Relaxed structures from a DFT study of Tc on Si's site in SiGe (F-43m)

They can include metastable forms and reference structures, such as a clean host or a free molecule. Learned potentials proposed many of the starting structures, and made any amorphous part.

A periodic cell (Ge128Si127Tc, charge +1, net moment 2 μB), relaxed in DD-r2SCAN (7.7% exact exchange):
256
Lattice="-11.0769 11.0769 11.0769 11.0769 -11.0769 11.0769 11.0769 11.0769 -11.0769" pbc="T T T"
Si 9.691 9.694 -9.691
Ge 8.306 8.311 -8.307
Si 9.687 6.929 -6.919
Si 6.921 9.694 -6.922
Ge 8.306 5.539 -5.537
Ge 13.852 5.546 -5.531
Ge 5.539 8.307 -5.54
Ge 11.076 8.311 -5.537
Ge 8.308 11.076 -5.539
Si 4.151 4.154 -4.152
Si 15.229 4.153 -4.15
Si 6.921 6.924 -4.153
Si 12.456 6.927 -4.15
Si 9.691 9.694 -4.152
Si 6.926 12.467 -4.157
Si 9.687 4.158 -4.147
Ge 2.768 2.768 -2.769
Ge 8.306 2.769 -2.766
Ge 13.846 2.77 -2.765
Ge 5.539 5.537 -2.77
Ge 11.076 5.54 -2.766
Ge 2.775 8.3 -2.777
Ge 8.308 8.307 -2.77
Ge 5.546 11.071 -2.777
Si 4.153 1.386 -1.384
Si 9.691 1.385 -1.382
Si 15.231 1.384 -1.382
Si 1.383 4.152 -1.385
Si 6.921 4.154 -1.382
Si 12.46 4.154 -1.382
Si 17.998 4.152 -1.385
Si 4.152 6.919 -1.383
Si 9.691 6.924 -1.382
Si 15.228 6.922 -1.385
Si 6.926 9.693 -1.383
Si 4.167 12.48 -1.399
Si 1.402 15.245 -1.399
Ge 2.769 0 0
Ge 8.307 0 0.001
Ge 13.846 0 0.001
Ge 19.384 0.001 0.001
Ge -0.001 2.769 0
Ge 5.538 2.768 0.001
Ge 11.076 2.769 0.001
Ge 16.615 2.769 0.001
Ge 2.769 5.534 0
Ge 8.308 5.537 -0.001
Ge 13.845 5.538 0.001
Ge 5.546 8.3 -0.006
Ge 11.077 8.308 0.001
Ge 2.807 11.038 -0.038
Ge 8.312 11.076 0
Ge 5.55 13.847 -0.001
Ge 2.77 16.628 -0.001
Ge -0.001 19.389 0
Si 4.154 -1.382 1.384
Si 9.692 -1.385 1.384
Si 15.23 -1.385 1.386
Si 1.384 1.385 1.385
Si 6.922 1.385 1.385
Si 12.461 1.385 1.385
Si 17.999 1.385 1.385
Si -1.386 4.152 1.384
Si 4.154 4.152 1.386
Si 9.692 4.154 1.386
Si 15.23 4.154 1.384
Si 1.384 6.915 1.385
Si 6.926 6.919 1.39
Si 12.461 6.923 1.385
Si 4.167 9.678 1.403
Si 9.694 9.692 1.386
Tc 1.384 12.461 1.385
Si 6.93 12.461 1.385
Si -1.399 15.245 1.403
Si 4.167 15.245 1.367
Si 1.384 18.008 1.385
Ge 2.769 -2.765 2.77
Ge 8.308 -2.768 2.77
Ge 13.845 -2.769 2.768
Ge -0.001 0 2.77
Ge 5.538 0.001 2.769
Ge 11.076 0 2.769
Ge 16.615 0 2.768
Ge -2.77 2.768 2.769
Ge 2.769 2.769 2.77
Ge 8.307 2.769 2.768
Ge 13.846 2.769 2.769
Ge -0.001 5.534 2.77
Ge 5.539 5.535 2.77
Ge 11.077 5.538 2.768
Ge 16.614 5.537 2.77
Ge -2.778 8.3 2.776
Ge 2.77 8.295 2.771
Ge 8.31 8.306 2.77
Ge -0.039 11.038 2.808
Ge 5.55 11.076 2.771
Ge 2.807 13.885 2.808
Ge -0.002 16.628 2.771
Si 4.152 -4.15 4.153
Si 15.228 -4.152 4.154
Si 1.383 -1.383 4.155
Si 6.921 -1.385 4.152
Si 12.46 -1.385 4.152
Si -1.385 1.386 4.154
Si 4.153 1.383 4.154
Si 9.691 1.384 4.152
Si 15.231 1.385 4.152
Si -4.153 4.154 4.152
Si 1.385 4.152 4.155
Si 6.924 4.152 4.154
Si 12.462 4.154 4.152
Si -1.384 6.919 4.153
Si 4.157 6.917 4.158
Si 9.694 6.922 4.154
Si 1.402 9.678 4.168
Si 6.929 9.688 4.158
Si 4.167 12.443 4.168
Si -1.399 12.48 4.168
Si 1.366 15.245 4.168
Ge 8.308 -5.538 5.54
Ge 13.846 -5.539 5.538
Ge 5.539 -2.768 5.54
Ge 11.076 -2.77 5.535
Ge 2.768 0.001 5.539
Ge 8.306 0 5.535
Ge 13.846 -0.001 5.534
Ge 0 2.768 5.539
Ge 5.537 2.77 5.538
Ge 11.076 2.77 5.534
Ge 16.616 2.769 5.535
Ge -2.771 5.537 5.54
Ge 2.769 5.535 5.54
Ge 8.306 5.539 5.537
Ge 13.846 5.54 5.535
Ge -5.54 8.307 5.54
Ge -0.007 8.3 5.546
Ge 5.539 8.307 5.539
Ge 11.075 8.309 5.538
Ge -2.778 11.071 5.546
Ge 8.31 11.077 5.54
Ge 5.546 13.852 5.546
Ge 2.77 11.076 5.551
Ge -0.002 13.847 5.551
Si 6.921 -4.155 6.922
Si 12.456 -4.157 6.92
Si 4.151 -1.385 6.922
Si 9.687 -1.389 6.917
Si 15.229 -1.384 6.92
Si 1.384 1.385 6.923
Si 6.919 1.379 6.92
Si 12.461 1.385 6.916
Si -1.383 4.154 6.922
Si 4.154 4.152 6.925
Si 9.693 4.153 6.92
Si 15.234 4.158 6.917
Si -4.153 6.924 6.922
Si 1.389 6.919 6.927
Si 6.923 6.922 6.924
Si 12.466 6.927 6.92
Si -6.923 9.694 6.922
Si -1.384 9.693 6.927
Si 4.157 9.688 6.929
Si 9.694 9.692 6.925
Si -4.158 12.467 6.927
Si 1.384 12.461 6.931
Si 6.926 12.456 6.927
Ge 8.308 -8.307 8.309
Ge 5.539 -5.538 8.309
Ge 11.076 -5.542 8.307
Ge 2.769 -2.768 8.309
Ge 8.306 -2.77 8.307
Ge 0 0 8.308
Ge 5.535 0 8.307
Ge 11.075 -0.001 8.296
Ge -2.767 2.769 8.307
Ge 2.768 2.769 8.308
Ge 8.299 2.775 8.3
Ge 13.847 2.77 8.296
Ge -5.538 5.539 8.307
Ge -0.002 5.537 8.309
Ge 5.537 5.539 8.307
Ge 11.07 5.546 8.3
Ge -8.308 8.311 8.307
Ge -2.771 8.307 8.309
Ge 2.769 8.306 8.311
Ge 8.306 8.309 8.307
Ge -5.54 11.076 8.309
Ge -0.001 11.076 8.312
Ge 5.539 11.077 8.311
Si 9.692 -9.694 9.693
Si 9.687 -4.16 9.688
Si 1.383 -1.385 9.693
Si 6.916 -1.389 9.688
Si 12.443 -1.399 9.678
Si -1.383 1.385 9.692
Si 4.151 1.384 9.692
Si 9.678 1.366 9.678
Si -4.148 4.158 9.688
Si 1.385 4.154 9.693
Si 6.919 4.153 9.694
Si -6.919 6.929 9.688
Si -1.383 6.924 9.692
Si 4.154 6.922 9.695
Si 9.693 6.927 9.694
Si -9.692 9.694 9.692
Si -4.153 9.694 9.692
Si 1.385 9.692 9.695
Si 6.924 9.692 9.695
Ge 11.038 2.808 11.039
Ge 8.306 -5.542 11.077
Ge 5.535 -2.77 11.077
Ge 11.075 -2.782 11.076
Ge 2.768 0 11.077
Ge 8.295 -0.001 11.076
Ge 0 2.769 11.077
Ge 5.533 2.77 11.077
Ge -2.767 5.54 11.077
Ge 2.768 5.538 11.078
Ge 8.299 5.546 11.071
Ge -5.538 8.311 11.077
Ge 0 8.308 11.078
Ge 5.537 8.309 11.076
Si 9.678 -1.399 12.444
Si 6.919 -4.157 12.456
Si 4.151 -1.385 12.461
Si 1.384 1.385 12.462
Si 6.915 1.385 12.462
Si -1.383 4.154 12.461
Si 4.151 4.154 12.462
Si -4.151 6.927 12.456
Si 1.384 6.923 12.462
Si 6.919 6.927 12.467
Ge 2.768 -2.769 13.846
Ge 0 0 13.847
Ge 5.533 -0.001 13.847
Ge -2.765 2.77 13.847
Ge 2.768 2.769 13.847
Ge 8.295 2.77 13.847
Ge 0 5.538 13.846
Ge 5.535 5.54 13.847
Ge -5.531 5.546 13.852
Si 4.154 -4.152 15.229
Si 1.385 -1.385 15.231
Si 6.919 -1.384 15.23
Si -1.383 1.384 15.232
Si 4.151 1.385 15.232
Si -4.151 4.153 15.23
Si 1.383 4.154 15.231
Si 6.916 4.158 15.235
Si -1.386 6.922 15.229
Ge 2.768 0 16.616
Ge 0 2.769 16.616
Ge 5.535 2.769 16.617
Si 1.384 1.385 18
Si -1.386 4.152 17.999
Ge 0 0.001 19.385

A periodic cell (Ge128Si127Tc, net moment 1 μB), relaxed in DD-r2SCAN (7.7% exact exchange):
256
Lattice="-11.0769 11.0769 11.0769 11.0769 -11.0769 11.0769 11.0769 11.0769 -11.0769" pbc="T T T"
Si 9.691 9.693 -9.692
Ge 8.306 8.31 -8.306
Si 9.691 6.925 -6.922
Si 6.921 9.694 -6.922
Si 6.922 15.229 -6.923
Ge 8.308 5.539 -5.539
Ge 13.846 5.55 -5.532
Ge 5.538 8.308 -5.537
Ge 11.075 8.31 -5.537
Ge 8.307 11.077 -5.538
Ge 5.537 13.846 -5.538
Si 4.153 4.153 -4.154
Si 9.692 4.155 -4.152
Si 15.228 4.155 -4.155
Si 6.923 6.923 -4.154
Si 4.151 9.691 -4.152
Si 9.691 9.694 -4.152
Si 6.923 12.464 -4.154
Si 4.153 15.232 -4.155
Si 12.459 6.93 -4.149
Ge 2.768 2.769 -2.769
Ge 8.308 2.769 -2.769
Ge 13.845 2.77 -2.77
Ge 5.539 5.536 -2.77
Ge 11.076 5.541 -2.768
Ge 8.306 8.308 -2.769
Ge 5.539 11.076 -2.77
Si 4.153 1.385 -1.385
Si 9.692 1.384 -1.385
Si 15.229 1.385 -1.385
Si 1.384 4.153 -1.385
Si 6.923 4.153 -1.384
Si 12.46 4.154 -1.385
Si 17.998 4.153 -1.385
Si 4.154 6.919 -1.385
Si 9.691 6.924 -1.383
Si 15.229 6.922 -1.385
Si 6.921 9.691 -1.382
Si 4.158 12.477 -1.389
Ge 2.769 0 0
Ge 8.308 0.001 0
Ge 13.845 0.001 -0.001
Ge 19.384 0 0.001
Ge -0.001 2.769 0
Ge 5.538 2.769 0.001
Ge 11.077 2.768 -0.001
Ge 16.614 2.769 0
Ge 2.768 5.536 0.001
Ge 8.31 5.535 0
Ge 13.845 5.538 0
Ge -0.001 8.303 -0.001
Ge 5.544 8.296 0
Ge 11.076 8.308 0.001
Ge 2.785 11.069 -0.016
Ge 8.306 11.077 0.001
Ge 5.54 13.852 0.003
Ge 2.77 16.62 -0.001
Ge 0 19.387 0.001
Si 4.154 -1.384 1.385
Si 9.694 -1.383 1.384
Si 15.228 -1.383 1.385
Si 1.384 1.385 1.385
Si 6.923 1.385 1.385
Si 12.461 1.385 1.385
Si 17.999 1.385 1.385
Si -1.386 4.153 1.385
Si 4.154 4.153 1.385
Si 9.694 4.152 1.385
Si 15.228 4.152 1.384
Si 1.384 6.921 1.385
Si 6.927 6.917 1.387
Si 12.461 6.923 1.385
Si 4.16 9.681 1.385
Si 9.691 9.692 1.385
Tc 1.384 12.462 1.385
Si 6.921 12.462 1.385
Si 4.16 15.242 1.385
Si 1.384 18.002 1.385
Ge 2.768 -2.767 2.769
Ge 8.31 -2.766 2.77
Ge 13.845 -2.769 2.77
Ge -0.001 0 2.77
Ge 5.538 0 2.769
Ge 11.077 0.001 2.77
Ge 16.614 0.001 2.77
Ge -2.77 2.769 2.769
Ge 2.769 2.769 2.77
Ge 8.308 2.769 2.77
Ge 13.845 2.768 2.77
Ge 0 5.536 2.769
Ge 5.539 5.536 2.771
Ge 11.077 5.538 2.77
Ge 16.612 5.535 2.77
Ge 2.77 8.303 2.77
Ge 8.308 8.306 2.77
Ge -0.017 11.069 2.786
Ge 5.54 11.071 2.766
Ge 2.785 13.854 2.786
Ge -0.001 16.62 2.77
Si 9.691 -4.155 4.153
Si 15.229 -4.153 4.155
Si 4.154 -4.149 4.155
Si 1.384 -1.384 4.155
Si 6.923 -1.383 4.154
Si 12.46 -1.385 4.155
Si -1.385 1.385 4.154
Si 4.153 1.384 4.154
Si 9.692 1.385 4.155
Si 15.229 1.384 4.155
Si 1.384 4.153 4.155
Si 6.924 4.153 4.155
Si 12.461 4.154 4.155
Si -1.386 6.919 4.155
Si 4.154 6.921 4.155
Si 9.693 6.922 4.155
Si -4.153 9.691 4.152
Si 1.384 9.681 4.16
Si 6.924 9.691 4.154
Si 4.158 12.446 4.159
Si -1.39 12.477 4.159
Si -4.156 15.232 4.154
Si 1.384 15.242 4.16
Ge 8.306 -5.539 5.538
Ge 5.539 -2.767 5.54
Ge 11.076 -2.771 5.538
Ge 2.768 0 5.539
Ge 8.308 0 5.539
Ge 13.845 0 5.54
Ge 0 2.769 5.539
Ge 5.538 2.769 5.539
Ge 11.077 2.77 5.54
Ge -2.771 5.536 5.54
Ge 2.77 5.536 5.54
Ge 8.307 5.538 5.54
Ge 13.846 5.541 5.538
Ge -5.538 8.308 5.538
Ge -0.001 8.296 5.545
Ge 5.537 8.308 5.538
Ge 11.076 8.311 5.536
Ge -2.771 11.076 5.54
Ge 2.766 11.071 5.541
Ge 8.307 11.077 5.538
Ge -5.539 13.846 5.538
Ge 5.539 13.847 5.54
Ge 0.002 13.852 5.541
Si 6.923 -4.153 6.923
Si 12.459 -4.16 6.919
Si 4.153 -1.383 6.924
Si 9.692 -1.386 6.922
Si 1.384 1.385 6.924
Si 6.922 1.383 6.923
Si 12.461 1.385 6.924
Si -1.385 4.153 6.924
Si 4.154 4.153 6.925
Si 9.694 4.155 6.925
Si -4.155 6.923 6.923
Si 1.386 6.917 6.928
Si 6.922 6.923 6.923
Si 12.463 6.93 6.919
Si -6.923 9.694 6.922
Si -1.383 9.691 6.922
Si 4.153 9.691 6.925
Si 9.692 9.694 6.923
Si -4.155 12.464 6.924
Si 1.384 12.462 6.922
Si 6.923 12.459 6.924
Ge 8.307 -8.308 8.308
Ge 5.538 -5.539 8.307
Ge 11.075 -5.541 8.307
Ge 2.769 -2.766 8.311
Ge 8.308 -2.769 8.308
Ge 13.846 -2.781 8.302
Ge -0.001 0.001 8.309
Ge 5.538 0 8.309
Ge 11.079 -0.006 8.306
Ge -2.77 2.769 8.309
Ge 2.769 2.769 8.309
Ge 8.306 2.77 8.307
Ge 13.843 2.775 8.306
Ge -5.54 5.539 8.308
Ge -0.001 5.535 8.311
Ge 5.539 5.538 8.308
Ge 11.076 5.55 8.302
Ge -8.307 8.31 8.307
Ge -2.77 8.308 8.307
Ge 2.769 8.306 8.309
Ge 8.306 8.31 8.307
Ge -5.539 11.077 8.308
Ge 0 11.077 8.307
Ge 5.537 11.077 8.308
Si 9.692 -9.693 9.692
Si 9.691 -4.156 9.692
Si 1.383 -1.383 9.695
Si 6.921 -1.386 9.693
Si 12.461 -1.396 9.686
Si -1.386 1.384 9.693
Si 4.154 1.385 9.693
Si 9.687 1.369 9.688
Si -4.153 4.155 9.693
Si 1.385 4.152 9.695
Si 6.924 4.155 9.695
Si 12.461 4.165 9.686
Si -6.923 6.925 9.692
Si -1.384 6.924 9.692
Si 4.154 6.922 9.694
Si 9.691 6.928 9.692
Si -9.693 9.693 9.692
Si -4.153 9.694 9.692
Si 1.385 9.692 9.692
Si 6.922 9.694 9.693
Ge 8.306 -5.541 11.076
Ge 5.537 -2.771 11.077
Ge 2.77 0.001 11.078
Ge 8.305 -0.006 11.08
Ge -0.002 2.768 11.078
Ge 5.539 2.77 11.078
Ge 11.06 2.777 11.061
Ge -2.769 5.541 11.077
Ge 2.769 5.538 11.078
Ge 8.301 5.55 11.076
Ge -5.538 8.31 11.076
Ge 0 8.308 11.077
Ge 5.535 8.311 11.077
Si 6.918 -4.16 12.46
Si 4.154 -1.385 12.461
Si 9.685 -1.396 12.462
Si 1.384 1.385 12.462
Si 6.924 1.385 12.462
Si -1.386 4.154 12.461
Si 4.154 4.154 12.462
Si 9.685 4.165 12.462
Si -4.15 6.93 12.46
Si 1.384 6.923 12.462
Si 6.918 6.93 12.464
Ge 2.769 -2.769 13.846
Ge 8.301 -2.781 13.847
Ge -0.002 0.001 13.846
Ge 5.539 0 13.846
Ge -2.771 2.77 13.846
Ge 2.77 2.768 13.846
Ge 8.305 2.775 13.843
Ge -5.533 5.55 13.847
Ge -0.001 5.538 13.846
Ge 5.537 5.541 13.847
Si 4.154 -4.153 15.23
Si 1.385 -1.383 15.229
Si -1.386 1.385 15.23
Si 4.154 1.384 15.23
Si -4.156 4.155 15.229
Si 1.383 4.152 15.229
Ge 2.769 0.001 16.615
Ge -0.001 2.769 16.615
Ge 2.769 5.535 16.613
Si 1.384 1.385 17.999
Si -1.386 4.153 17.999
Ge 0 0 19.384

A periodic cell (Ge128Si127Tc, charge -1), relaxed in DD-r2SCAN (7.7% exact exchange):
256
Lattice="-11.0769 11.0769 11.0769 11.0769 -11.0769 11.0769 11.0769 11.0769 -11.0769" pbc="T T T"
Ge 8.307 8.307 -8.306
Si 15.231 6.921 -6.922
Si 6.923 9.692 -6.923
Si 12.461 9.69 -6.923
Ge 13.841 5.544 -5.532
Ge 5.537 8.308 -5.537
Ge 11.075 8.307 -5.538
Ge 8.311 11.078 -5.542
Ge 5.538 13.847 -5.537
Si 4.154 4.153 -4.154
Si 15.231 4.154 -4.156
Si 6.924 6.922 -4.155
Si 4.154 9.692 -4.151
Si 9.692 9.692 -4.154
Si 6.928 12.461 -4.159
Si 4.15 15.228 -4.15
Si 12.462 6.928 -4.148
Ge 2.768 2.77 -2.768
Ge 8.307 2.77 -2.77
Ge 5.537 5.539 -2.768
Ge 11.075 5.539 -2.77
Ge 8.306 8.308 -2.768
Ge 5.544 11.081 -2.775
Ge 2.77 13.847 -2.763
Ge 5.536 16.614 -2.767
Si 4.151 1.385 -1.382
Si 15.23 1.385 -1.387
Si 1.385 4.156 -1.384
Si 6.923 4.153 -1.385
Si 12.461 4.153 -1.387
Si 4.154 6.926 -1.385
Si 9.692 6.923 -1.385
Si 1.391 9.69 -1.386
Si 6.92 9.692 -1.385
Si 4.155 12.454 -1.386
Si 9.689 12.461 -1.384
Si 6.919 15.228 -1.381
Si 4.15 17.997 -1.381
Si 1.384 20.767 -1.384
Ge 2.767 -0.002 0.002
Ge 8.308 0.001 -0.001
Ge 13.844 0.001 -0.001
Ge 19.385 -0.001 0.001
Ge 0.001 2.771 0.002
Ge 5.537 2.77 0.001
Ge 11.078 2.768 -0.001
Ge 16.614 2.768 -0.001
Ge 2.768 5.543 0.001
Ge 8.311 5.535 0.001
Ge 13.845 5.538 -0.001
Ge 5.544 8.302 0.005
Ge 11.075 8.308 0.001
Ge 2.761 11.084 0.008
Ge 8.303 11.078 0.001
Ge 0.007 13.839 0.008
Ge 5.532 13.847 -0.001
Ge 2.77 16.609 -0.001
Ge 0.001 19.38 0.001
Si 4.153 -1.387 1.385
Si 9.694 -1.382 1.385
Si 15.227 -1.382 1.385
Si 1.384 1.385 1.385
Si 6.923 1.385 1.385
Si 12.461 1.385 1.385
Si 17.999 1.385 1.385
Si -1.385 4.156 1.385
Si 4.153 4.156 1.384
Si 9.694 4.151 1.385
Si 15.227 4.151 1.385
Si 1.384 6.931 1.385
Si 6.928 6.918 1.384
Si 12.461 6.923 1.385
Si -1.387 9.69 1.392
Si 4.155 9.69 1.378
Si 9.689 9.693 1.384
Tc 1.384 12.461 1.385
Si 6.915 12.461 1.385
Si 4.155 15.233 1.392
Si 1.384 17.992 1.385
Si -1.385 20.767 1.384
Ge 8.311 -2.766 2.769
Ge 13.845 -2.768 2.771
Ge 0.001 -0.002 2.768
Ge 5.537 -0.001 2.769
Ge 11.078 0.001 2.771
Ge 16.614 0.001 2.771
Ge -2.769 2.77 2.769
Ge 2.767 2.771 2.768
Ge 8.308 2.768 2.77
Ge 13.844 2.768 2.771
Ge 0.001 5.543 2.768
Ge 5.538 5.539 2.771
Ge 11.077 5.538 2.771
Ge 16.611 5.535 2.769
Ge 2.77 8.314 2.771
Ge 8.306 8.307 2.771
Ge 0.007 11.084 2.762
Ge 5.532 11.076 2.771
Ge -2.764 13.847 2.771
Ge 2.762 13.839 2.762
Ge 8.303 13.845 2.768
Ge -0.002 16.609 2.771
Ge 2.768 19.38 2.768
Si 9.692 -4.153 4.154
Si 15.23 -4.154 4.154
Si 6.923 -1.384 4.154
Si 12.461 -1.384 4.157
Si -1.382 1.385 4.151
Si 4.151 1.384 4.151
Si 9.692 1.385 4.157
Si 15.23 1.384 4.157
Si -4.155 4.153 4.154
Si 1.384 4.156 4.154
Si 6.922 4.154 4.154
Si 12.46 4.153 4.157
Si -1.386 6.926 4.155
Si 4.15 6.926 4.151
Si 9.691 6.923 4.154
Si -4.152 9.692 4.155
Si 1.377 9.69 4.156
Si 6.919 9.695 4.151
Si -1.387 12.454 4.156
Si 4.155 12.469 4.156
Si 9.689 12.462 4.154
Si -4.151 15.228 4.151
Si 1.391 15.233 4.156
Si 6.92 15.231 4.155
Si -1.382 17.997 4.151
Ge 8.306 -5.539 5.538
Ge 5.537 -2.77 5.538
Ge 11.075 -2.77 5.54
Ge 2.768 -0.001 5.538
Ge 8.307 -0.001 5.54
Ge 13.844 0.001 5.543
Ge 0 2.77 5.538
Ge 5.534 2.769 5.535
Ge 11.077 2.768 5.543
Ge -2.769 5.539 5.538
Ge 2.77 5.539 5.539
Ge 8.308 5.538 5.54
Ge 13.847 5.539 5.54
Ge -5.538 8.308 5.538
Ge 0.004 8.302 5.545
Ge 5.536 8.309 5.537
Ge 11.077 8.311 5.535
Ge -2.776 11.081 5.545
Ge 2.77 11.076 5.533
Ge 8.306 11.076 5.539
Ge -5.538 13.847 5.539
Ge -0.002 13.847 5.533
Ge 5.544 13.842 5.545
Ge -2.768 16.614 5.537
Si 9.692 -6.923 6.924
Si 6.924 -4.152 6.925
Si 12.462 -4.159 6.918
Si 4.154 -1.384 6.924
Si 9.695 -1.382 6.926
Si 1.384 1.385 6.923
Si 6.917 1.385 6.918
Si 12.461 1.385 6.931
Si -1.385 4.153 6.924
Si 4.153 4.154 6.923
Si 9.691 4.154 6.926
Si -4.156 6.922 6.925
Si 1.383 6.918 6.929
Si 6.921 6.925 6.922
Si 12.46 6.928 6.918
Si -6.924 9.692 6.924
Si -1.386 9.692 6.921
Si 4.15 9.695 6.92
Si 9.691 9.693 6.923
Si -4.16 12.461 6.929
Si 1.384 12.462 6.916
Si 6.928 12.462 6.929
Si -1.382 15.228 6.92
Ge 8.311 -8.308 8.312
Ge 5.537 -5.539 8.307
Ge 11.075 -5.537 8.308
Ge 2.768 -2.766 8.312
Ge 8.309 -2.768 8.309
Ge 13.841 -2.775 8.302
Ge -0.002 0.001 8.309
Ge 5.539 -0.001 8.308
Ge 11.075 -0.001 8.314
Ge -2.771 2.77 8.308
Ge 2.77 2.768 8.309
Ge 8.301 2.765 8.302
Ge 0 5.535 8.312
Ge 5.539 5.538 8.308
Ge 11.081 5.544 8.302
Ge -8.307 8.307 8.308
Ge -2.769 8.308 8.307
Ge 2.77 8.307 8.307
Ge 8.308 8.307 8.308
Ge -5.543 11.078 8.312
Ge 0.001 11.078 8.304
Ge 5.538 11.076 8.307
Ge 2.768 13.845 8.304
Si 9.694 -9.692 9.695
Si 6.923 -6.923 9.693
Si 4.154 -4.153 9.693
Si 9.695 -4.151 9.696
Si 1.384 -1.382 9.695
Si 6.926 -1.382 9.696
Si 4.156 1.385 9.693
Si 9.69 1.392 9.691
Si 1.384 4.151 9.695
Si 6.925 4.154 9.692
Si 12.454 4.156 9.691
Si -1.385 6.923 9.693
Si 4.153 6.923 9.692
Si 9.691 6.921 9.692
Si -4.155 9.692 9.693
Si 1.384 9.693 9.69
Si 6.922 9.693 9.692
Si -1.385 12.461 9.69
Ge 8.307 -5.537 11.076
Ge 5.539 -2.77 11.076
Ge 11.075 -2.763 11.076
Ge 2.77 0.001 11.078
Ge 8.313 -0.001 11.076
Ge -0.002 2.768 11.078
Ge 5.542 2.768 11.078
Ge -2.771 5.539 11.076
Ge 2.77 5.538 11.078
Ge 8.301 5.544 11.082
Ge -5.539 8.307 11.076
Ge 0 8.308 11.076
Ge 5.534 8.311 11.078
Si 6.917 -4.159 12.463
Si 4.156 -1.384 12.462
Si 1.384 1.385 12.462
Si 6.93 1.385 12.462
Si -1.388 4.153 12.462
Si 4.156 4.153 12.461
Si 9.69 4.156 12.455
Si -4.149 6.928 12.463
Si 1.384 6.923 12.462
Si 6.917 6.928 12.461
Ge 2.77 -2.768 13.846
Ge 8.301 -2.775 13.842
Ge -0.002 0.001 13.845
Ge 5.542 0.001 13.845
Ge 2.77 2.768 13.845
Ge -5.533 5.544 13.842
Ge -0.002 5.538 13.846
Ge 5.539 5.539 13.848
Si 4.153 -4.154 15.231
Si 1.384 -1.382 15.228
Si 4.156 1.384 15.231
Si 1.384 4.151 15.228
Ge 2.77 0.001 16.615
Ge -0.002 2.768 16.615
Ge 2.768 5.535 16.612
Si 1.384 1.385 18
Ge 0 -0.001 19.386
